formula	space group	system	theory	result
MgHgSi2P4	I-4	at 600 K	r2SCAN meta-GGA	size of cubic forces relative to harmonic forces in per cent for classical thermal motion 23; 100 × τ_4ph⁻¹/τ_total⁻¹ for heat-carrying modes 26; coherence contribution to lattice thermal conductivity in percent 7
W7Ta	Im-3m	T = 300 K	r2SCAN meta-GGA	size of cubic forces relative to harmonic forces in per cent for classical thermal motion 7; 100 × τ_4ph⁻¹/τ_total⁻¹ for heat-carrying modes 9
Co3NiLa4O12	P-1	T = 600 K	r²SCAN+U	size of cubic forces relative to harmonic forces in per cent for classical thermal motion 22; 100 × τ_4ph⁻¹/τ_total⁻¹ for heat-carrying modes 13; coherence contribution to lattice thermal conductivity in percent 34
MnLaSbO	P4/nmm	T = 600 K	r2SCAN meta-GGA	size of cubic forces relative to harmonic forces in per cent for classical thermal motion 25; 100 × τ_4ph⁻¹/τ_total⁻¹ for heat-carrying modes 13; coherence contribution to lattice thermal conductivity in percent 4
Y3NS3	Pnma	T = 600 K	r2SCAN meta-GGA	size of cubic forces relative to harmonic forces in per cent for classical thermal motion 22; 100 × τ_4ph⁻¹/τ_total⁻¹ for heat-carrying modes 11; coherence contribution to lattice thermal conductivity in percent 17
FeMg7Si4O16	P-1	T = 300 K	r²SCAN+U	size of cubic forces relative to harmonic forces in per cent for classical thermal motion 14; 100 × τ_4ph⁻¹/τ_total⁻¹ for heat-carrying modes 4; coherence contribution to lattice thermal conductivity in percent 7
AuAsO4	C2/c	at 300 K	r2SCAN meta-GGA	size of cubic forces relative to harmonic forces in per cent for classical thermal motion 15; 100 × τ_4ph⁻¹/τ_total⁻¹ for heat-carrying modes 26; coherence contribution to lattice thermal conductivity in percent 3
In2MnF6	P-1	T = 300 K	r²SCAN+U	size of cubic forces relative to harmonic forces in per cent for classical thermal motion 22; 100 × τ_4ph⁻¹/τ_total⁻¹ for heat-carrying modes 12; coherence contribution to lattice thermal conductivity in percent 25
Ga4HgAs4Se	R3m	T = 300 K	r²SCAN+rVV10	size of cubic forces relative to harmonic forces in per cent for classical thermal motion 17; 100 × τ_4ph⁻¹/τ_total⁻¹ for heat-carrying modes 20; coherence contribution to lattice thermal conductivity in percent 4
luberoite (Pt5Se4)	-	T = 300 K	r2SCAN meta-GGA	size of cubic forces relative to harmonic forces in per cent for classical thermal motion 16; 100 × τ_4ph⁻¹/τ_total⁻¹ for heat-carrying modes 5; coherence contribution to lattice thermal conductivity in percent 2
NaGdO2	I41/amd	at 300 K	r2SCAN meta-GGA	size of cubic forces relative to harmonic forces in per cent for classical thermal motion 16; 100 × τ_4ph⁻¹/τ_total⁻¹ for heat-carrying modes 22; coherence contribution to lattice thermal conductivity in percent 5
Er2SrO4	Pnma	T = 300 K	r2SCAN meta-GGA	size of cubic forces relative to harmonic forces in per cent for classical thermal motion 15; 100 × τ_4ph⁻¹/τ_total⁻¹ for heat-carrying modes 7; coherence contribution to lattice thermal conductivity in percent 7
CaBiB2O6	R-3	T = 300 K	r2SCAN meta-GGA	size of cubic forces relative to harmonic forces in per cent for classical thermal motion 16; 100 × τ_4ph⁻¹/τ_total⁻¹ for heat-carrying modes 8; coherence contribution to lattice thermal conductivity in percent 8
BaGdF5	C2/c	at 300 K	r2SCAN meta-GGA	size of cubic forces relative to harmonic forces in per cent for classical thermal motion 19; 100 × τ_4ph⁻¹/τ_total⁻¹ for heat-carrying modes 17; coherence contribution to lattice thermal conductivity in percent 18
BiMgSr2Sb	Cmc2_1	T = 300 K	r²SCAN+rVV10	size of cubic forces relative to harmonic forces in per cent for classical thermal motion 18; 100 × τ_4ph⁻¹/τ_total⁻¹ for heat-carrying modes 12; coherence contribution to lattice thermal conductivity in percent 5
PdCa4O6	R-3c	T = 600 K	r2SCAN meta-GGA	size of cubic forces relative to harmonic forces in per cent for classical thermal motion 22; 100 × τ_4ph⁻¹/τ_total⁻¹ for heat-carrying modes 16; coherence contribution to lattice thermal conductivity in percent 31
InGeSe	R-3m	T = 600 K	r²SCAN+rVV10	size of cubic forces relative to harmonic forces in per cent for classical thermal motion 24; 100 × τ_4ph⁻¹/τ_total⁻¹ for heat-carrying modes 21; coherence contribution to lattice thermal conductivity in percent 1
TiPdF6	R-3	T = 300 K	r2SCAN meta-GGA	size of cubic forces relative to harmonic forces in per cent for classical thermal motion 21; 100 × τ_4ph⁻¹/τ_total⁻¹ for heat-carrying modes 18; coherence contribution to lattice thermal conductivity in percent 6
pyrite-type PbO2	-	T = 600 K	r2SCAN meta-GGA	size of cubic forces relative to harmonic forces in per cent for classical thermal motion 24; 100 × τ_4ph⁻¹/τ_total⁻¹ for heat-carrying modes 24; coherence contribution to lattice thermal conductivity in percent 22
Hf2Te	C2/m	T = 300 K	r2SCAN meta-GGA	size of cubic forces relative to harmonic forces in per cent for classical thermal motion 16; 100 × τ_4ph⁻¹/τ_total⁻¹ for heat-carrying modes 3; coherence contribution to lattice thermal conductivity in percent 3
PbSrGeO4	P2_12_12_1	T = 300 K	r2SCAN meta-GGA	size of cubic forces relative to harmonic forces in per cent for classical thermal motion 17; 100 × τ_4ph⁻¹/τ_total⁻¹ for heat-carrying modes 12; coherence contribution to lattice thermal conductivity in percent 19
trigonal K2GeF6	-	T = 300 K	r2SCAN meta-GGA	size of cubic forces relative to harmonic forces in per cent for classical thermal motion 17; 100 × τ_4ph⁻¹/τ_total⁻¹ for heat-carrying modes 25; coherence contribution to lattice thermal conductivity in percent 18
Bi2Se2S	R3m	T = 300 K	r²SCAN+rVV10	size of cubic forces relative to harmonic forces in per cent for classical thermal motion 19; 100 × τ_4ph⁻¹/τ_total⁻¹ for heat-carrying modes 8; coherence contribution to lattice thermal conductivity in percent 7
BiKTe2	R-3m	T = 300 K	r²SCAN+rVV10	size of cubic forces relative to harmonic forces in per cent for classical thermal motion 25; 100 × τ_4ph⁻¹/τ_total⁻¹ for heat-carrying modes 12; coherence contribution to lattice thermal conductivity in percent 8
NiGaS2	I212121	at 300 K	r2SCAN meta-GGA	size of cubic forces relative to harmonic forces in per cent for classical thermal motion 21; 100 × τ_4ph⁻¹/τ_total⁻¹ for heat-carrying modes 13; coherence contribution to lattice thermal conductivity in percent 3
PbK2O3	P6_3/mcm	T = 300 K	r2SCAN meta-GGA	size of cubic forces relative to harmonic forces in per cent for classical thermal motion 21; 100 × τ_4ph⁻¹/τ_total⁻¹ for heat-carrying modes 9; coherence contribution to lattice thermal conductivity in percent 9
6H-BaRuO3	P63/mmc	at 300 K	r2SCAN meta-GGA	size of cubic forces relative to harmonic forces in per cent for classical thermal motion 18; 100 × τ_4ph⁻¹/τ_total⁻¹ for heat-carrying modes 14; coherence contribution to lattice thermal conductivity in percent 17
AgSb5O13	Cmcm	T = 300 K	r2SCAN meta-GGA	size of cubic forces relative to harmonic forces in per cent for classical thermal motion 14; 100 × τ_4ph⁻¹/τ_total⁻¹ for heat-carrying modes 17; coherence contribution to lattice thermal conductivity in percent 14
Zn2BaAs2	Fddd	T = 300 K	r²SCAN+rVV10	size of cubic forces relative to harmonic forces in per cent for classical thermal motion 23; 100 × τ_4ph⁻¹/τ_total⁻¹ for heat-carrying modes 7; coherence contribution to lattice thermal conductivity in percent 10
Li2AlO(BO3)	P21/c	at 600 K	r2SCAN meta-GGA	size of cubic forces relative to harmonic forces in per cent for classical thermal motion 21; 100 × τ_4ph⁻¹/τ_total⁻¹ for heat-carrying modes 19; coherence contribution to lattice thermal conductivity in percent 25
MgTe	R-3m	T = 300 K	r²SCAN+rVV10	size of cubic forces relative to harmonic forces in per cent for classical thermal motion 21; 100 × τ_4ph⁻¹/τ_total⁻¹ for heat-carrying modes 12; coherence contribution to lattice thermal conductivity in percent 1
LaPS	Pnma	T = 600 K	r2SCAN meta-GGA	size of cubic forces relative to harmonic forces in per cent for classical thermal motion 24; 100 × τ_4ph⁻¹/τ_total⁻¹ for heat-carrying modes 7; coherence contribution to lattice thermal conductivity in percent 8